Computed values

formula, space group, case, method, remark, result
a-Ta2O5 (4.7 OH/nm²), -, "reaction Ru(tmm)(CO)3 → Ru(tmm)(CO)2* + CO (Ru(tmm)(CO)3 = tricarbonyl(trimethylenemethane)ruthenium) at a full inhibitor layer of acetylacetone (enol) (bound by Hacac + OH* → C5H7O2* + H2O; 3.1 per nm²), less one molecule per cell,, at a gas pressure of 10 Pa, in a 1.27 nm² simulation cell", transition-state theory on r²SCAN+rVV10, not checked against measurements; an unconfirmed saddle; one patch of a glass that a learned potential made; the slab has a lower form; with estimated vibrations, Arrhenius activation energy of the reaction from the adsorbed state (250 °C) 1.64 eV; log10 of the prefactor of the reaction from the adsorbed state in s⁻¹ (250 °C) 14.2; log10 of the rate constant of the reaction from the adsorbed state in s⁻¹ (250 °C) -1.7; log10 of the reverse rate constant in s⁻¹ (250 °C) 11.0; log10 of the reaction probability per collision (250 °C) -11.9
"interstitial Pb impurity in hydrogenated silicon carbonitride dielectric (amorphous SiCN:H, [H] = 39 at.%)", -, "charge 0 e, most stable site in each amorphous cell, cell-averaged", HSE06 on r²SCAN geometries, not checked against measurements; the glass is a bond-switching model, solution energy (against a free Pb atom) -1.33 eV
transition state of the gas-phase protolysis NiCp2 + HCOOH → Ni(HCOO)Cp + CpH, -, S = 1 pathway, ωB97X-D3(BJ), -, magnitude of the imaginary frequency 1408 cm-1; total Hirshfeld charge on the first reactant's atoms 0.12 e; net spin population on the first reactant's atoms 1.94
"TiN(111), with a full layer of O in the places of the next N, and H on one O in three", -, "surface Ti atom (bonded to H and 3 O, and to 2 Cl and Mo of the adsorbate; 0.8 Å above the adsorbate-free surface's top heavy atom) beside intact adsorbed MoCl5, coverage 1.08 per nm²", PBEsol ΔSCF on r²SCAN+rVV10 geometries, "its lab check passed, but had no case like this; an idealized termination; may be in another magnetic state; a bond of the surface opens; may include a change of magnetic state", core-level Ti 2p3/2 binding-energy shift (relative to the substrate's own line) 0.30 eV
decomposition of surface-bound SiH2N(CH3)2 to surface-bound N(CH3)2 and SiH2 on silicon-terminated TaSi2(10-12), -, -, harmonic transition-state theory on RPBE//rev-vdW-DF2, "the barrier may be too low, as DFT didn't follow the whole path", "log10 of the forward rate constant in s⁻¹ (200 °C) 6.8; log10 of the forward rate constant in s⁻¹ (300 °C) 7.9; log10 of the forward rate constant in s⁻¹ (400 °C) 8.6; log10 of the backward rate constant in s⁻¹ (300 °C, per site at unit coverages) 8.2"
"amorphous mixed oxide of indium, gallium and zinc in the atomic proportions 2:1:3", -, "In atom (bonded to 6 O at 2.08 to 2.41 Å), defect-free quenched configuration #1", LAK on r²SCAN geometries, "such values missed their lab check, which had only other elements; a learned potential made the glass", quadrupole coupling C_Q of ¹¹⁵In -255 MHz
"freestanding Hf0.5Zr0.5O2 membrane with (011) faces and 4 cation layers, derived from the polar oIII polymorph (Pca2_1)", -, "polarization along c, alternating Hf and Zr planes, 1 F⁻ adsorbed on the positive surface and as many O replaced by F on the negative surface per 37 Å² cell", r²SCAN+rVV10, not checked against measurements, effective coordination number in cation layer 1 (counted from the polarization's positive face) 5.6; effective coordination number in cation layer 2 (counted from the polarization's positive face) 6.4; effective coordination number in cation layer 3 (counted from the polarization's positive face) 6.6; effective coordination number in cation layer 4 (counted from the polarization's positive face) 5.2
bare (110)-oriented tungsten surface, -, "surface W atom (bonded to 10 W, and to S of the adsorbate; level with the adsorbate-free surface's top heavy atom; one of 2 alike) beside intact adsorbed PhSH, adsorption density 0.88 nm⁻²", r²SCAN+rVV10, "at best metastable, as a reacted form is lower", shortest bond length W-W 2.66 Å; longest bond length W-W 3.19 Å; bond length W-S (to the adsorbate) 2.41 Å
orthorhombic Si2N2O, "Cmc21, #36", "C_N-C_N, charge +1, spin 1/2, about C1 symmetry, nucleus: Si with 1 O at 1.62 Å, 2 N at 1.71 to 1.72 Å and 1 C at 1.83 Å, 1.83 Å from the atom with the most spin", PBEsol on HSE06 geometries, this charge is never the stable one; the isotropic part lacks core polarization, isotropic ²⁹Si hyperfine coupling a 20.1 MHz; axial ²⁹Si hyperfine coupling b (A∥ = a + 2b) -0.84 MHz
bare Cu2O(111), -, "ordered monolayer of the carboxylic acid C13H10O2 (R-COOH → RCOO* + H*, R = biphenyl-4-yl, H* on a surface anion)", rev-vdW-DF2, "this kind of calculation missed its lab check; a non-stoichiometric surface may be more stable; at one density or more, not every molecule is bonded to the surface; at one density or more, protons moved, so the layer isn't quite the equation's product; at one density or more, includes a rearrangement of the surface", packing density with the lowest energy per molecule (out of 3.23 and 4.84) 3.23 molecules/nm²
hexagonal Ru, "P63/mmc, #194", "unsupported 1.88-nm-thick nanosheet with (10-10) faces, made, 16 atomic layers thick, both Ru surface layers 0.78 Å above the subsurface layer as cut, current in the [1-210] direction at 300 K", PBEsol on rescaled r²SCAN geometries, not checked against measurements; functionals differ widely on its moments, ballistic conductance per width (Fermi level shifted by -0.2 eV) 31.3 G₀/nm; ballistic conductance per width (Fermi level shifted by -0.1 eV) 31.6 G₀/nm; ballistic conductance per width (Fermi level shifted by +0.1 eV) 30.9 G₀/nm; ballistic conductance per width (Fermi level shifted by +0.2 eV) 31.2 G₀/nm
"hydroxylated m-HfO2(-111) surface (OH coverage: 2.3 nm⁻² terminal, 2.3 nm⁻² bridging)", -, "band of the O-H stretch of hydrogen-bonded OH bonded to two Hf (one mode per cell) at the reacting site before the step O-H* + SiMe3Cl → O-SiMe3* + HCl, cell area 1.3 nm²", r²SCAN+rVV10, such values missed their lab check in r2SCAN+rVV10, harmonic wavenumber 3112 cm-1; harmonic wavenumber with D in place of H 2270 cm-1
*(CH3)3CNH → *(CH3)3CN + *H on Al3Ta(110) (Al-terminated), -, -, harmonic transition-state theory on RPBE//rev-vdW-DF2, -, "log10 of the forward rate constant in s⁻¹ (200 °C) 1.5; log10 of the forward rate constant in s⁻¹ (300 °C) 3.6; log10 of the forward rate constant in s⁻¹ (400 °C) 5.0; log10 of the backward rate constant in s⁻¹ (300 °C, per site at unit coverages) 8.2"
decomposition of adsorbed Al(CH3CH(CH3)O)(C2H5)2 to adsorbed Al(C2H5)2 and CH3CH(CH3)O fragments on the Al-terminated (110) surface of γ-TiAl, -, -, harmonic transition-state theory on optB88-vdW//rev-vdW-DF2, the same calculation in rev-vdW-DF2 missed its lab check on barriers; a reactant or product has no intact minimum, log10 of the forward rate constant in s⁻¹ (200 °C) 4.6; log10 of the forward rate constant in s⁻¹ (300 °C) 6.0; log10 of the forward rate constant in s⁻¹ (400 °C) 7.1; log10 of the reaction probability per collision from the gas (300 °C) 0.0
hydrogenated amorphous silicon carbide (SiC:H) with 42% H (modelled as Si40C44H60), -, "reaction Si-CH3 + HCl → Si-Cl + CH4 of one molecule with one Si-CH3 bond, at one 1.89 Å bond picked for a low product, with the attacked Si bonded to 4 C, and the leaving C to 3 H and 1 Si at angles of 104°, 109° and 122° to the bond, in the product", r²SCAN+rVV10, the glass is a bond-switching model, Bader charge of the attacked Si 2.80 e; Bader charge of the molecule's Cl -0.78 e
interstitial H in amorphous In2O3, -, "mean over samples, Fermi level at the conduction band minimum, against ½H2", HSE06 (relaxed in HSE06), "a learned potential made the glass; the activation energy is too high, to judge by measurements", lowest formation energy plus long-range migration barrier (charge +1) -0.31 eV
the gas-phase dissociation MoO2Cl(NEt2) → MoOCl(NEt2) + O, -, -, PBE0-D3(BJ)//ωB97X-D3(BJ), not checked against measurements; a ground state's spin is unsure, bond dissociation energy at 0 K 6.34 eV
α-Al2O3, R-3c, "interstitial Fe, charge 0, spin 1, about S6 symmetry, nucleus: O with 4 Al at 1.85 to 2.05 Å and 1 Fe at 2.13 Å, 2.13 Å from the atom with the most spin, mean of 6 alike", HSE, "the sign means little, as η is near 1", quadrupole coupling eQVzz/h of ¹⁷O 1.39 MHz; field-gradient asymmetry η 0.91
amorphous InGaZnO4, -, "O atom (bonded to 2 In, 1 Ga and 1 Zn; 2.87 Å from the defect) at an O vacancy holding one H (charge +1; as H on metal; the missing O was bonded to 3 In and 1 Ga; nearest metals In at 2.2 Å, Ga at 2.3 Å, In at 2.3 Å, In at 2.7 Å and Ga at 3.6 Å)", r²SCAN, "not checked against measurements; a learned potential made the glass; without the cell's charged background, about 0.2 eV higher per unit of positive charge; with the core hole its sign may differ", initial-state O 1s binding-energy shift (relative to its element's mean in the defect-free film) 0.24 eV; initial-state O 1s binding-energy shift (relative to the same atom without the defect) -0.06 eV
diamond cubic Si, Fd-3m, "interstitial Os, charge -1, spin 1/2, about D2d symmetry, nucleus: Si with 4 Si at 2.35 to 2.36 Å, 5.95 Å from the atom with the most spin, mean of 4 alike", r²SCAN on HSE06 geometries, -, net spin on the atom (in its Voronoi cell) -0.002 electrons
Mn substituting for Al at the Σ5 (210)[001] symmetric tilt grain boundary in L12 Al3Sc, -, 0.89 solute atoms/nm², r²SCAN + Landauer transport, this method missed its lab check on pure metals' clean boundaries; what a magnetic solute adds depends strongly on the functional; may not be converged, specific resistance of one spin channel alone (spin up) 4.11 fΩ m²; specific resistance of one spin channel alone (spin down) 3.46 fΩ m²
Magnéli phase Ti6O11, -, -, r²SCAN+rVV10//rev-vdW-DF2, has imaginary modes; open d shells are described poorly without a U; a lower electronic state may exist; only collinear orders in a small cell were searched, net magnetic moment per formula unit 2 μB; largest atomic moment 0.37 μB
"methylated a-SiO2 representing SiOCH, with surface densities of 2.8 nm⁻² for Si-CH3 and 1.4 nm⁻² for OH", -, "reaction [C4H10O3Si]H* + RuO4 → [C4H10O3Si]ORuO2(OH)* at a full inhibitor layer of butyltrihydroxysilane (bound by Si(nBu)(OH)3 → SiC4H11O3* + H*; 2.8 per nm²), at a gas pressure of 10 Pa, in a 1.45 nm² simulation cell", transition-state theory on r²SCAN+rVV10, "not checked against measurements; an unconfirmed saddle; one patch of a glass that a learned potential made; the product can fall back, so it assumes a further step that takes 1 s; the slab may have a lower form; with estimated vibrations", "log10 of the net rate per site in s⁻¹, ignoring competing reactions (150 °C) -4.6; log10 of the net rate per site in s⁻¹, ignoring competing reactions (250 °C) -4.0; log10 of the net rate per site in s⁻¹, ignoring competing reactions (350 °C) -5.2"
AlAs, -, Ba_Al, r²SCAN with HSE06 band edges, not converged with the cell's size; this method missed its lab check, transition level above valence band (+1/0) 0.68 eV; transition level below conduction band (+1/0) 1.41 eV